Simulation summary

## CdMg2O3 in No. 71
SevenNet-l3i5 (machine-learned potential) results
ΔEf: -2.07 eV per atom